First-principles data

Calculations on La2Rh3PdSn4 in P-4m2, tetragonal with r²SCAN yield a shortest Rh–Sn bond length of 2.58 angstrom, a shortest Pd–Sn bond length of 2.65 angstrom and a shortest La–Rh bond length of 3.47 angstrom.
With r²SCAN, we obtain for MgPd5Ag4 in P4/mmm, tetragonal a shortest Mg–Pd bond length of 2.69 angstrom and a shortest Pd–Ag bond length of 2.75 angstrom.
With r²SCAN, we obtain for GdFe2Si2 in I4/mmm a shortest Fe–Si bond length of 2.40 angstrom and a shortest Gd–Si bond length of 3.00 angstrom.
With r²SCAN+rVV10, we obtain for K3Ca2USe6 in C2/m, monoclinic a shortest U–Se bond length of 2.78 angstrom, a shortest Ca–Se bond length of 2.96 angstrom and a shortest K–Se bond length of 3.24 angstrom.
With r²SCAN+rVV10, we obtain for Ag2AlSnTe4 in I-4, tetragonal a shortest Al–Te bond length of 2.63 angstrom, a shortest Ag–Te bond length of 2.76 angstrom and a shortest Sn–Te bond length of 2.93 angstrom.
With r²SCAN, we obtain for KHg2-type SrAl2 an Al–Al nearest-neighbor distance of 2.77 angstrom and a shortest Sr–Al bond length of 3.25 angstrom.
Calculations on Tl3YSb2Se6 in C2/m, monoclinic with r²SCAN+rVV10 yield a shortest Sb–Se bond length of 2.87 angstrom, a shortest Y–Se bond length of 2.87 angstrom and a shortest Tl–Se bond length of 3.25 angstrom.
Calculations on RbAtBr4 in C2/c, monoclinic with r²SCAN+rVV10 yield a shortest At–Br bond length of 2.74 angstrom and a shortest Rb–Br bond length of 3.52 angstrom.
With r²SCAN, we obtain for CaLaPt2 in Fm-3m a shortest Ca–Pt bond length of 3.09 angstrom and a shortest La–Pt bond length of 3.09 angstrom.
With r²SCAN, we obtain for ScRhSn in P63/mmc, hexagonal a shortest Rh–Sn bond length of 2.65 angstrom and a Sc–Sc nearest-neighbor distance of 3.03 angstrom.
Calculations on TiRuRhSn in F-43m, cubic with r²SCAN yield a shortest Ru–Sn bond length of 2.72 angstrom, a shortest Ti–Rh bond length of 2.72 angstrom and a shortest Ti–Ru bond length of 2.72 angstrom.
With r²SCAN, we obtain for La2NiPt6Ge in C2/m, monoclinic a shortest Pt–Ge bond length of 2.48 angstrom, a shortest Ni–Pt bond length of 2.49 angstrom and a shortest La–Pt bond length of 3.11 angstrom.
Calculations on NaLiPdSe2 in Cmc21, orthorhombic with r²SCAN yield a shortest Pd–Se bond length of 2.48 angstrom, a shortest Li–Se bond length of 2.66 angstrom and a shortest Na–Se bond length of 2.99 angstrom.
With r²SCAN+rVV10, we obtain for Tl2AuAsSe4 in C2, monoclinic a shortest As–Se bond length of 2.32 angstrom, a shortest Au–Se bond length of 2.43 angstrom, a shortest Tl–Au bond length of 3.14 angstrom and a shortest Tl–Se bond length of 3.23 angstrom.
Calculations on MgCu14Ga in Amm2, orthorhombic with r²SCAN yield a Cu–Cu nearest-neighbor distance of 2.50 angstrom, a shortest Cu–Ga bond length of 2.53 angstrom and a shortest Mg–Cu bond length of 2.55 angstrom.
Calculations on Zr3Se4 in P63/m, hexagonal with r²SCAN+rVV10 yield a shortest Zr–Se bond length of 2.69 angstrom.
With r²SCAN+rVV10, we obtain for InSb2Se in Pm, monoclinic a shortest Sb–Se bond length of 2.62 angstrom, a shortest In–Se bond length of 2.73 angstrom and a Sb–Sb nearest-neighbor distance of 2.88 angstrom.
Calculations on MnPt3Te8 in R-3m with r²SCAN+rVV10 yield a shortest Pt–Te bond length of 2.68 angstrom and a shortest Mn–Te bond length of 2.73 angstrom.
With r²SCAN, we obtain for YRuGe in I4/mmm a shortest Ru–Ge bond length of 2.59 angstrom and a shortest Y–Ru bond length of 2.89 angstrom.
Calculations on TlCuHgBr4 in P21/m, monoclinic with r²SCAN+rVV10 yield a shortest Cu–Br bond length of 2.39 angstrom, a shortest Hg–Br bond length of 2.55 angstrom and a shortest Tl–Br bond length of 3.34 angstrom.
With r²SCAN, we obtain for K3SrNp2O9 in P-3m1, trigonal a shortest Np–O bond length of 1.96 angstrom, a shortest Sr–O bond length of 2.43 angstrom and a shortest K–O bond length of 3.02 angstrom.
With r²SCAN, we obtain for CoInNbS3 in P21/m a shortest Co–S bond length of 2.24 angstrom, a shortest Nb–S bond length of 2.40 angstrom and a shortest In–S bond length of 2.92 angstrom.
With r²SCAN+U, we obtain for LaNiF7 in P21/c, monoclinic a shortest Ni–F bond length of 1.77 angstrom and a shortest La–F bond length of 2.30 angstrom.
Calculations on K3Rh2Cl9 in P63/mmc with r²SCAN+rVV10 yield a shortest Rh–Cl bond length of 2.30 angstrom and a shortest K–Cl bond length of 3.26 angstrom.